Calculations on tetragonal ZnSc2GeN4 (I-42m, tetragonal) with DFT (PBEsol) yield a bulk modulus K of 154 GPa.

With DFT (PBEsol), we obtain for orthorhombic NbPt (Pnma, orthorhombic) (using the NbCo cell parameters) a bulk modulus K of 498 GPa.

Calculations on orthorhombic Fr3RbAu4 (Pmmm, orthorhombic) with DFT (r2SCAN) yield a bulk modulus K of 14 GPa.

With DFT (PBEsol), we obtain for WMoO6 (P4/mmm) a bulk modulus K of 236 GPa.

With PET-OMAD-S (machine-learned potential), we obtain for monoclinic Pb3Sn2ZnS6 (C2/m, monoclinic) a bulk modulus K of 48 GPa.

With PET-OMAD-S (machine-learned potential), we obtain for monoclinic In4NP2As (Pm, monoclinic) a bulk modulus K of 70 GPa.

Calculations on Pt5Cu3 (R-3m) with MACE-MPA-0 (machine-learned potential) yield a bulk modulus K of 214 GPa.

Calculations on rhombohedral CdInAsS (R3m, rhombohedral) with SOGGA yield a bulk modulus K of 59 GPa.